Simulation summary

formula	space group	case	theory	result
AgBiOTe	P4/nmm	+1.5% shear strain between [001] and [110]	SevenNet-l3i5 (machine-learned potential)	energy relative to the unstrained cell 0.225 meV/atom; shear stress 0.217 GPa
In<sub>3</sub>Ga<sub>2</sub>P<sub>3</sub>Bi<sub>2</sub>	R3m	-	MACE-MPA-0 (machine-learned potential)	lowest optical phonon at the zone centre (negative if imaginary) 13.81 cm⁻¹